DFT results

Within HSE06, Sc₃GaN₄ (space group C2/m, #12) is found to have a minimum nearest-neighbour distance of 2.166 Å. Within HSE06, SrCoTeO₅ (space group C2/c, #15) is found to have a minimum nearest-neighbour distance of 1.895 Å. Sb₃Te₂Se₂ (space group C2/m, #12) was studied in r2SCAN, where its minimum nearest-neighbour distance equals 2.835 Å. Within r2SCAN, Ta₃Nb₈ (space group C2/m, #12) is found to have a minimum nearest-neighbour distance of 2.830 Å. Nb4W3 (space group Cm) was studied in r2SCAN, where its minimum nearest-neighbour distance equals 2.745 Å. Within PBEsol, a (010)-oriented CsAgSe₄ surface (space group P2₁2₁2₁, #19) (8.9-Å-thick slab) (remark: doubtful: the cell's symmetry or starting geometry may have kept it from a lower structure) is found to have a minimum nearest-neighbour distance of 2.334 Å. Within r2SCAN, Au₆In₂Sn (space group C2/m, #12) is found to have a minimum nearest-neighbour distance of 2.795 Å. Within r2SCAN, NiAgCu₂Al₆ (space group Cm, #8) is found to have a minimum nearest-neighbour distance of 2.403 Å. Within HSE06, Sr₂V₂O₇ (space group C2/m, #12) is found to have a minimum nearest-neighbour distance of 1.670 Å. Within HSE06, Cd₆SSe₄Te (space group C2, #5) is found to have a minimum nearest-neighbour distance of 2.569 Å. UCuO4 (space group P21/c) was studied in r2SCAN, where its minimum nearest-neighbour distance equals 1.909 Å. Mn₂TiS₄ (space group C2/m, #12) was studied in PBEsol, where its minimum nearest-neighbour distance equals 2.270 Å.